Calculated properties

HSE06+D3 gives a sheet of Sn2GeS2Se4 (C2/m) (2 layers) (remark: doubtful: differences from other cells or methods may come from unequal k-meshes, smearings or other settings) a computed bandgap of 1.23 eV.

HSE06 gives the monoclinic Au₈In(100) surface (C2/m, monoclinic) (4.3-Å-thick slab) a computed bandgap of 0.00 eV.

HSE06 gives the hexagonal MgCuSb(101̄0) surface (P6₃mc, hexagonal) (15.0-Å-thick slab) a computed bandgap of 0.00 eV.

HSE06 predicts that the (010) surface of ZnWO4 (P21/c) (9.3 Å film) (remark: doubtful: the cells may differ in a second way, such as a distortion that only some of them made, so their differences needn't come from the stated change) has a computed bandgap of 4.57 eV.